Simulation summary

gas-phase dissociative electron attachment e⁻ + ScCl3(NMe3) → ScCl2(NMe3)⁻ + Cl | B2GP-PLYP-D3(BJ)//ωB97X-D3(BJ) (remark: not checked against measurements; a ground state's spin is unsure) | thermochemical reaction threshold ΔE(0 K) 5.42 eV
gas-phase dissociative ionization e⁻ + GaCl(NMe2)2 → GaCl(NMe2) + NMe2⁺ (rearranged) + 2 e⁻ | r²SCAN-D4//ωB97X-D3(BJ) (remark: not checked against measurements) | thermochemical reaction threshold ΔE(0 K) 8.81 eV